DFT results

r2SCAN+rVV10 gives the (0001) surface of Bi2Ge2S5 [P-3m1] (ending in S over Bi) an outward displacement of the outermost S atoms relative to the slab centre of 0.00 Å.

r2SCAN with HSE06 band edges gives a missing S atom (VS) in GeSiS<sub>4</sub> [I-4, No. 82] a zero-phonon line for electron capture in charge state +2 of 2.09 eV, an E<sub>rel</sub> (e⁻ capture at q = +2) of 0.64 eV, a mean phonon energy of the q → q − 1 electron-capture transition with q = +2 of 30 meV, a lower bound on the Huang–Rhys factor S for electron capture in charge state +2 of 21.6, a classical barrier for nonradiative electron capture in the +2 charge state of 0.82 eV and a free-to-bound emission peak (radiative electron capture, initial q = +2) of 1.45 eV.

DFT-r2SCAN gives the (101) ScCoGe surface [Pnma, No. 62] (terminated by ScGe over Sc) an electron work function of 3.47 eV.

r2SCAN+rVV10 with HSE06 band edges gives a missing Te atom (VTe) in SnSb<sub>2</sub>Te<sub>4</sub> [R-3m, No. 166] (Wyckoff position 6c at (0, 0, 0.13), growth conditions giving the defect its lowest formation energy) (remark: further charges may be stable) an E<sub>f</sub>(q = +2, E<sub>F</sub> = E<sub>VBM</sub>) of 1.21 eV, an E<sub>f</sub>(q = +1, E<sub>F</sub> = E<sub>VBM</sub>) of 1.52 eV and an E<sub>f</sub>(q = 0, E<sub>F</sub> = E<sub>VBM</sub>) of 1.68 eV.

DFT-r2SCAN gives an isolated Si solute atom in L12 Cu<sub>3</sub>Au (remark: it replaces Au) a ΔH<sub>sol</sub> at saturation of 0.49 eV and a solute misfit volume of -4.6 Å³ per solute atom.

r2SCAN+rVV10 with HSE06 band edges gives a H interstitial defect (H<sub>i</sub>) in Cs<sub>2</sub>RbGe<sub>2</sub>Br<sub>7</sub> [C2/m, No. 12] a transition level ε(+/0) measured from the VBM of 0.41 eV, a transition level ε(+/0) measured down from the CBM of 1.36 eV, a transition level ε(0/-) measured from the VBM of 0.47 eV and a transition level ε(0/-) measured down from the CBM of 1.30 eV.

r2SCAN with HSE06 band edges predicts that N on the O site (NO) in Ti<sub>3</sub>W(PO<sub>4</sub>)<sub>6</sub> [R3, No. 146] (9b (0.18 0.72 0.83), allowed μ<sub>i</sub> giving the lowest defect E<sub>form</sub>) has a defect formation energy at mid-gap of 3.92 eV.

DFT-HSE06 predicts that a missing Cu atom (VCu) in Sr<sub>2</sub>CuGaO<sub>3</sub>S [P4/nmm, No. 129] has a transition level ε(0/-) measured from the VBM of 0.10 eV and a transition level ε(0/-) measured down from the CBM of 1.96 eV.

r2SCAN+rVV10 gives La<sub>2</sub>NI<sub>2</sub>Cl [C2/m, No. 12] a d<sub>NN</sub>(La–N) of 2.37 Å, a d<sub>NN</sub>(La–Cl) of 2.91 Å and a d<sub>NN</sub>(La–I) of 3.24 Å.

DFT-HSE06 predicts that a Zn interstitial defect (Zn<sub>i</sub>) in hafnium orthosilicate (HfSiO<sub>4</sub>) [I4<sub>1</sub>/amd, No. 141] has a transition level ε(2+/0) measured from the VBM of 5.39 eV and a transition level ε(2+/0) measured down from the CBM of 1.85 eV.

r2SCAN+U predicts that the (010) Sr<sub>2</sub>FeTaO<sub>6</sub> surface [P2<sub>1</sub>/c, No. 14] (terminated by 2 O over Sr<sub>2</sub>FeTaO<sub>2</sub>) has a filled surface-state position with respect to the VB maximum of 0.63 eV and a direction-averaged surface stress (tensile positive) of 1.0 N/m.

DFT-HSE06 predicts that a defect pair of Ga on the Hf site and Ga on the Hf site (GaHf–GaHf) in HZO (HfZrO<sub>4</sub>) [Pc, No. 7] (ordered arrangement of the alloy atoms) has a net spin moment at charge -2 of 0 μ_B.

DFT-r2SCAN gives a random alloy of Si0.891Ge0.109 [Fd-3m] a ΔH<sub>mix</sub> of 3.2 meV atom⁻¹, a regular solution parameter Ω of 0.033 eV per shared site, a crystallographic density D<sub>x</sub> of 2.68 g/cc and a relative volume deviation from Vegard's law of -0.2 %.

DFT-r2SCAN gives the (102) Cu[B(OH)<sub>4</sub>]Cl surface [P4/n, No. 85] (terminated by Cl (out of Cu<sub>2</sub>O<sub>2</sub>H<sub>2</sub>Cl<sub>2</sub>) over H (out of OH), O (out of BO), a half layer of H, a half layer of H, O, B (out of BO), O (out of OH), Cu<sub>2</sub>O<sub>2</sub>H<sub>2</sub>Cl (out of Cu<sub>2</sub>O<sub>2</sub>H<sub>2</sub>Cl<sub>2</sub>) and OH) an outward displacement of the outermost Cl atoms relative to the slab centre of -0.55 Å.

DFT-HSE06 gives F on S's site in CuHg2AlS4 [I-4] a transition level ε(+/-) measured from the VBM of 1.20 eV and a transition level ε(+/-) measured down from the CBM of 0.14 eV.

r2SCAN+rVV10 with HSE06 band edges gives Se on the S site (SeS) in GeSeS [P2<sub>1</sub>/c, No. 14] a zero-phonon line for electron capture in charge state +1 of 2.45 eV, an E<sub>rel</sub> (e⁻ capture at q = +1) of 0.48 eV, a mean phonon energy of the q → q − 1 electron-capture transition with q = +1 of 24 meV, a lower bound on the Huang–Rhys factor S for electron capture in charge state +1 of 20.4, a classical barrier for nonradiative electron capture in the +1 charge state of 2.00 eV and a free-to-bound emission peak (radiative electron capture, initial q = +1) of 1.97 eV.

DFT-r2SCAN predicts that the (130) Nb<sub>3</sub>GaC surface [Cmcm, No. 63] (terminated by Ga over Nb) has an outward displacement of the outermost Ga atoms relative to the slab centre of 0.14 Å.

DFT-r2SCAN predicts that an isolated P solute atom in fcc copper (remark: it replaces Cu) has a solution enthalpy referenced to the pure solute element of 0.15 eV, a ΔH<sub>sol</sub> at saturation of 0.51 eV, a solute misfit volume of 1.2 Å³ per solute atom and a strongest solute–vacancy binding energy among neighboring sites of 0.26 eV.

r2SCAN+U+rVV10 predicts that Tl<sub>2</sub>CoBr<sub>2</sub>F<sub>2</sub> [C2/m, No. 12] has a total magnetic moment per atom of 0.00 μ_B/atom.

DFT-r2SCAN gives the (112) ErPt<sub>2</sub>Si<sub>2</sub> surface [P4/nmm, No. 129] (terminated by PtSi over Er<sub>2</sub>Pt<sub>2</sub>Si<sub>2</sub>) an electron work function of 4.32 eV.

DFT-r2SCAN gives the (100) surface of CrNiB3 [Cmcm] (ending in CrNiB3 over CrNiB3) a surface energy per unit area of 2.82 J/m2.

r2SCAN+rVV10 predicts that the (001) surface of LiSrBi [Pnma] (ending in Sr over Bi) has an empty surface state depth below E<sub>C</sub> of 0.40 eV and a direction-averaged surface stress (tensile positive) of 0.1 N/m.

DFT-r2SCAN gives Sr<sub>2</sub>CuInO<sub>3</sub>S [P4/nmm, No. 129] an enthalpy of formation of -2.05 eV per atom.

r2SCAN+rVV10 with HSE06 band edges predicts that N on the Te site (NTe) in BiSb<sub>3</sub>Te<sub>6</sub> [R-3m, No. 166] (lattice site 18h, frac. coords 0.16 0.84 0.12, in the growth limit where the defect forms most readily) has a defect formation energy at mid-gap of 2.82 eV.

r2SCAN with HSE06 band edges gives a missing Ag atom (VAg) in AgIr(SO<sub>4</sub>)<sub>2</sub> [C2/m, No. 12] (remark: further charges may be stable) a transition level ε(0/-) measured from the VBM of 0.90 eV and a transition level ε(0/-) measured down from the CBM of 2.72 eV.

r2SCAN with HSE06 band edges gives Al on Zn's site in Zn2GeSiN4 [I-4] (site 2a at 0 0 0, in equilibrium with the phases into which the crystal would decompose) an E<sub>f</sub>(q = +1, E<sub>F</sub> = E<sub>VBM</sub>) of -1.95 eV and an E<sub>f</sub>(q = 0, E<sub>F</sub> = E<sub>VBM</sub>) of 2.01 eV.

r2SCAN with HSE06 band edges gives Be on the Al site (BeAl) in aluminium selenide (Al<sub>2</sub>Se<sub>3</sub>) [Cc, No. 9] (Wyck. 4a, frac. coords. 0.16 0.4 0.49, most defect-favoring growth limit) (remark: further charges may be stable) an E<sub>f</sub>(q = +1, E<sub>F</sub> = E<sub>VBM</sub>) of 1.46 eV, an E<sub>f</sub>(q = 0, E<sub>F</sub> = E<sub>VBM</sub>) of 0.62 eV and an E<sub>f</sub>(q = -1, E<sub>F</sub> = E<sub>VBM</sub>) of 1.40 eV.

DFT-HSE06 gives the (10-10) SrAs surface [P-62m, No. 189] (terminated by Sr over 2 As, Sr and Sr<sub>2</sub>As<sub>2</sub>, from the bulk band edges) an EA of 2.67 eV.

r2SCAN with HSE06 band edges predicts that Si on the Mg site (SiMg) in diopside (calcium magnesium metasilicate) [C2/c, No. 15] (remark: further charges may be stable) has a transition level ε(2+/0) measured from the VBM of 5.27 eV and a transition level ε(2+/0) measured down from the CBM of 1.74 eV.

r2SCAN with HSE06 band edges predicts that La on the Ca site (LaCa) in CaMg<sub>3</sub>SiN<sub>4</sub> [I4<sub>1</sub>/a, No. 88] (remark: further charges may be stable) has a number of unpaired electrons per defect of charge +1 of 0.00 and a number of unpaired electrons per defect of charge 0 of 1.

r2SCAN+U gives the (11-20) surface of BaMn2F6 [P-31m] (ending in 2 F over F, from the bulk band edges) an ionization energy of 5.59 eV.

DFT-r2SCAN gives the (111) Heusler Pd<sub>2</sub>TiAl surface (terminated by Pd over Al) an electron work function of 4.01 eV.